Simulation summary

ordered Hf₀.₂₅Zr₀.₇₅O₂ (#1)
functional: r2SCAN
frequency of the highest polar LO mode: 791 cm⁻¹

BaMg2FeH8 (P-3m1), electrons
functional: r²SCAN + spin-orbit coupling
Seebeck coefficient at 600 K and a carrier concentration of 1e+18 cm⁻³: -650 μV K⁻¹
Seebeck coefficient at 600 K and a carrier concentration of 1e+19 cm⁻³: -452 μV K⁻¹
Seebeck coefficient at 600 K and a carrier concentration of 1e+20 cm⁻³: -258 μV K⁻¹
Seebeck coefficient at 600 K and a carrier concentration of 1e+21 cm⁻³: -94 μV K⁻¹

Ba₂OTe (#129), positive charge carriers (holes)
functional: r²SCAN + spin-orbit coupling
Seebeck coefficient at 300 K and a carrier concentration of 1e+18 cm⁻³: 554 μV K⁻¹
Seebeck coefficient at 300 K and a carrier concentration of 1e+19 cm⁻³: 360 μV K⁻¹
Seebeck coefficient at 300 K and a carrier concentration of 1e+20 cm⁻³: 185 μV K⁻¹
Seebeck coefficient at 300 K and a carrier concentration of 1e+21 cm⁻³: 66 μV K⁻¹

NiCO₄ (#4)
functional: r²SCAN+U and HSE06
remark: signs depend on the cell's orientation
piezoelectric constant d34: -0.3 pC/N
piezoelectric constant d36: -0.3 pC/N

Al₃Ni₂Nd (#191)
functional: r2SCAN
centroid of the Nd-projected phonon DOS: 114 cm⁻¹
centroid of the Ni-projected phonon DOS: 143 cm⁻¹
centroid of the Al-projected phonon DOS: 274 cm⁻¹

RhBa₄SbO₈ (#65)
functional: r²SCAN + spin-orbit coupling
remark: The undoped crystal's own electrons and holes change the coefficient by 10 μV/K or more up to 10¹⁹ per cm³ at 600 K and up to 10²⁰ at 900 K, and the second set's often at heavier doping and lower temperature too. Those values, of which some even have their sign reversed, hang on the gap, and on giving electrons and holes the same relaxation time. r2SCAN usually makes a gap too narrow. HSE06 gives these bands a gap of 1.84 eV
conductivity-to-relaxation-time ratio (undoped, c direction, 300 K): 0.00046 ×10¹⁸ per Ω m s
conductivity-to-relaxation-time ratio (undoped, c direction, 600 K): 0.15 ×10¹⁸ per Ω m s
conductivity-to-relaxation-time ratio (undoped, c direction, 900 K): 1.3 ×10¹⁸ per Ω m s

GaLaOS₂ (#57), positive charge carriers (holes)
functional: HSE06 + spin-orbit coupling
Seebeck coefficient at 300 K and a carrier concentration of 1e+18 cm⁻³: 621 μV K⁻¹
Seebeck coefficient at 300 K and a carrier concentration of 1e+19 cm⁻³: 422 μV K⁻¹
Seebeck coefficient at 300 K and a carrier concentration of 1e+20 cm⁻³: 225 μV K⁻¹
Seebeck coefficient at 300 K and a carrier concentration of 1e+21 cm⁻³: 48 μV K⁻¹

InGeSe (#166)
functional: r²SCAN + spin-orbit coupling
remark: The undoped crystal's own electrons and holes change the coefficient by 10 μV/K or more up to 10¹⁸ per cm³ at 600 K and up to 10¹⁹ at 900 K, and the second set's often at heavier doping and lower temperature too. Those values hang on the gap, and on giving electrons and holes the same relaxation time. r2SCAN usually makes a gap too narrow. HSE06 gives these bands a gap of 0.72 eV
conductivity-to-relaxation-time ratio (undoped, a direction, 300 K): 0.00024 ×10¹⁸ per Ω m s
conductivity-to-relaxation-time ratio (undoped, a direction, 600 K): 0.037 ×10¹⁸ per Ω m s
conductivity-to-relaxation-time ratio (undoped, a direction, 900 K): 0.24 ×10¹⁸ per Ω m s
conductivity-to-relaxation-time ratio (undoped, c direction, 300 K): 0.00050 ×10¹⁸ per Ω m s
conductivity-to-relaxation-time ratio (undoped, c direction, 600 K): 0.066 ×10¹⁸ per Ω m s
conductivity-to-relaxation-time ratio (undoped, c direction, 900 K): 0.41 ×10¹⁸ per Ω m s

anti-Ruddlesden–Popper Ca₄As₂O (#139)
functional: r2SCAN
root-mean-square displacement of Ca along one axis at 298 K: 0.104 Å
root-mean-square displacement of As along one axis at 298 K: 0.091 Å
root-mean-square displacement of O along one axis at 298 K: 0.119 Å

Bi₂O₆S (#15), positive charge carriers (holes)
functional: HSE06 + spin-orbit coupling
maximum power factor divided by relaxation time at 300 K: 9.2 ×10¹⁰ W/(m K² s)
maximum power factor divided by relaxation time at 600 K: 18 ×10¹⁰ W/(m K² s)
maximum power factor divided by relaxation time at 900 K: 24 ×10¹⁰ W/(m K² s)

PbFCl-type YOCl
functional: r2SCAN
NN Y–O separation: 2.24 Å
NN Y–Cl separation: 3.07 Å

ZrCuKSe₃ (#63), mobile electrons
functional: HSE06 + spin-orbit coupling
Seebeck coefficient at 600 K and a carrier concentration of 1e+18 cm⁻³: -675 μV K⁻¹
Seebeck coefficient at 600 K and a carrier concentration of 1e+19 cm⁻³: -477 μV K⁻¹
Seebeck coefficient at 600 K and a carrier concentration of 1e+20 cm⁻³: -280 μV K⁻¹
Seebeck coefficient at 600 K and a carrier concentration of 1e+21 cm⁻³: -87 μV K⁻¹